Computed values

Task: estimate the r²SCAN + SOC result for triclinic C30H48O [#1].
Answer: spin splitting ΔE_VB 0.00 meV and spin-orbit-induced spin splitting in the conduction band 0.00 meV

Q: What does r²SCAN + SOC give for trigonal CsRbThCl6 [#163]?
A: The spin splitting ΔE_VB is 0.00 meV, the spin-splitting coefficient α_VB is 0.00 eV Å, the spin-orbit-induced spin splitting in the conduction band is 0.00 meV and the spin-splitting coefficient α_CB is 0.00 eV Å.

Task: estimate the r²SCAN + SOC result for monoclinic Rb2(PF6)Cl [#12].
Answer: spin splitting ΔE_VB 0.00 meV, spin-splitting coefficient α_VB 0.00 eV Å, spin-orbit-induced spin splitting in the conduction band 0.00 meV and spin-splitting coefficient α_CB 0.00 eV Å

Q: What does r²SCAN + SOC give for tetragonal Ba4H4ICl3 [#99]?
A: The spin splitting ΔE_VB is 0.00 meV and the spin-orbit-induced spin splitting in the conduction band is 0.00 meV.

Q: What does r²SCAN + SOC give for orthorhombic K2Zn2Be2Si3O11 [#74]?
A: The spin splitting ΔE_VB is 0.00 meV, the spin-splitting coefficient α_VB is 0.00 eV Å, the spin-orbit-induced spin splitting in the conduction band is 0.00 meV and the spin-splitting coefficient α_CB is 0.00 eV Å.

Task: estimate the r²SCAN + SOC result for monoclinic C13H13BrN2O5 [#4].
Answer: spin splitting ΔE_VB 0.00 meV and spin-orbit-induced spin splitting in the conduction band 0.00 meV

Task: estimate the r²SCAN + SOC result for tetragonal CsKGeBr4 [#107].
Answer: spin splitting ΔE_VB 0.00 meV, spin-splitting coefficient α_VB 0.23 eV Å, spin-orbit-induced spin splitting in the conduction band 0.00 meV and spin-splitting coefficient α_CB 0.22 eV Å

Task: estimate the r²SCAN + SOC result for triclinic K3NS2O6·H2O [#2].
Answer: spin splitting ΔE_VB 0.00 meV, spin-splitting coefficient α_VB 0.00 eV Å, spin-orbit-induced spin splitting in the conduction band 0.00 meV and spin-splitting coefficient α_CB 0.00 eV Å

Q: What does r²SCAN + SOC give for rhombohedral Li2CdSnBr6 [#146]?
A: The spin splitting ΔE_VB is 37 meV, the spin-orbit-induced spin splitting in the conduction band is 7 meV and the spin-splitting coefficient α_CB is 0.17 eV Å.

Task: estimate the r²SCAN + SOC result for rhombohedral MgSO3·6H2O [#146].
Answer: spin splitting ΔE_VB 0.00 meV and spin-orbit-induced spin splitting in the conduction band 0.00 meV

Q: What does r²SCAN + SOC give for orthorhombic CaTi2O5 [#63]?
A: The spin splitting ΔE_VB is 0.00 meV, the spin-splitting coefficient α_VB is 0.00 eV Å, the spin-orbit-induced spin splitting in the conduction band is 0.00 meV and the spin-splitting coefficient α_CB is 0.00 eV Å.

Task: estimate the r²SCAN + SOC result for orthorhombic Li2AsHS4 [#31].
Answer: spin splitting ΔE_VB 0.00 meV and spin-orbit-induced spin splitting in the conduction band 0.00 meV

Task: estimate the r²SCAN + SOC result for cubic LiIrPbH6 [#216].
Answer: spin splitting ΔE_VB 40 meV, spin-splitting coefficient α_VB 0.14 eV Å, spin-orbit-induced spin splitting in the conduction band 21 meV and spin-splitting coefficient α_CB 0.41 eV Å

Task: estimate the r²SCAN + SOC result for monoclinic palladium(II) fluoride [#14].
Answer: spin splitting ΔE_VB 0.00 meV, spin-splitting coefficient α_VB 0.00 eV Å, spin-orbit-induced spin splitting in the conduction band 0.00 meV and spin-splitting coefficient α_CB 0.00 eV Å

Task: estimate the r²SCAN + SOC result for orthorhombic K2CdGe2O6 [#20].
Answer: spin splitting ΔE_VB 0.00 meV and spin-orbit-induced spin splitting in the conduction band 0.00 meV

Q: What does r²SCAN + SOC give for MgCN2 [Pnma]?
A: The spin splitting ΔE_VB is 0.00 meV, the spin-splitting coefficient α_VB is 0.00 eV Å, the spin-orbit-induced spin splitting in the conduction band is 0.00 meV and the spin-splitting coefficient α_CB is 0.00 eV Å.

Q: What does r²SCAN + SOC give for tetragonal Tl2BaP4O12 [#82]?
A: The spin splitting ΔE_VB is 0.00 meV and the spin-orbit-induced spin splitting in the conduction band is 160 meV.

Q: What does r²SCAN + SOC give for PdF2-type zinc fluoride?
A: The spin splitting ΔE_VB is 0.00 meV, the spin-splitting coefficient α_VB is 0.00 eV Å, the spin-orbit-induced spin splitting in the conduction band is 0.00 meV and the spin-splitting coefficient α_CB is 0.00 eV Å.

Task: estimate the r²SCAN + SOC result for triclinic C12H17AlK4O18 [#2].
Answer: spin splitting ΔE_VB 0.00 meV, spin-splitting coefficient α_VB 0.00 eV Å, spin-orbit-induced spin splitting in the conduction band 0.00 meV and spin-splitting coefficient α_CB 0.00 eV Å

Task: estimate the r²SCAN + SOC result for NaCuSnS3 [P21/m].
Answer: spin splitting ΔE_VB 0.00 meV, spin-splitting coefficient α_VB 0.00 eV Å, spin-orbit-induced spin splitting in the conduction band 0.00 meV and spin-splitting coefficient α_CB 0.00 eV Å

Q: What does r²SCAN + SOC give for RbH3 [R3m]?
A: The spin splitting ΔE_VB is 0.00 meV and the spin-orbit-induced spin splitting in the conduction band is 14 meV.

Task: estimate the r²SCAN + SOC result for C19H16N4O [Cc].
Answer: spin splitting ΔE_VB 0.00 meV and spin-orbit-induced spin splitting in the conduction band 0.00 meV

Q: What does r²SCAN + SOC give for orthorhombic Al2SiO5 [#58]?
A: The spin splitting ΔE_VB is 0.00 meV, the spin-splitting coefficient α_VB is 0.00 eV Å, the spin-orbit-induced spin splitting in the conduction band is 0.00 meV and the spin-splitting coefficient α_CB is 0.00 eV Å.

Q: What does r²SCAN + SOC give for magnesium aluminate spinel?
A: The spin splitting ΔE_VB is 0.00 meV, the spin-splitting coefficient α_VB is 0.00 eV Å, the spin-orbit-induced spin splitting in the conduction band is 0.00 meV and the spin-splitting coefficient α_CB is 0.00 eV Å.